Calculated properties

Q: What does DFT (PBE) give for the (11-20) surface of CoNiCu [P3m1, no. 156] (3.8 Å thin film)?
A: The work function Φ is 4.4 eV.

Q: What does r2SCAN+rVV10 give for SnPbZrTiO6 [R3m, no. 160]?
A: The enthalpy of formation is -2.6 eV atom⁻¹.